Compound & Symmetry & Method & Formation energy per atom [eV per atom] \\
\hline
monoclinic C1 Ca2 Ru2 Si2 & C2/m & DFT-r2SCAN & -0.62 \\
orthorhombic O12 Pu3 Rb4 Y1 & Immm & r²SCAN+U & -2.72 \\